First-principles data

- HfK4S4 in No. 2: r2SCAN+rVV10 distance to the next valence band 0.00 eV
- InAgRb2F6 in No. 225: r2SCAN distance to the next valence band 0.00 eV
- PdRb2IBr3 in No. 38: r2SCAN+rVV10 distance to the next valence band 0.22 eV
- HfSr7N6 in No. 60: r2SCAN distance to the next valence band 0.00 eV
- NpTl3Rb2S6 in No. 12: r2SCAN+rVV10 distance to the next valence band 0.05 eV
- PdLa4O7 in No. 12: r2SCAN distance to the next valence band 0.09 eV
- Au4KRbAs2 in No. 82: r2SCAN+rVV10 distance to the next valence band 0.00 eV
- BaSrCu2S2F2 in P4mm: r2SCAN distance to the next valence band 0.00 eV
- ZnCaGe2O6 in No. 15: r2SCAN distance to the next valence band 0.00 eV
- AlGaCu2Te4 in No. 82: r2SCAN+rVV10 distance to the next valence band 0.00 eV
- Cd2NaRbBr6 in No. 146: r2SCAN+rVV10 distance to the next valence band 0.00 eV
- Hg2AsCl2 in No. 12: r2SCAN+rVV10 distance to the next valence band 0.00 eV
- Ag2RbPS4 in No. 121: r2SCAN+rVV10 distance to the next valence band 0.90 eV
- ZrP2Se6 in R3: r2SCAN+rVV10 distance to the next valence band 0.23 eV
- LiYSiO4 in Pnma: r2SCAN distance to the next valence band 0.00 eV
- Cs3Ho2TmSe6 in C2/m: r2SCAN+rVV10 distance to the next valence band 0.00 eV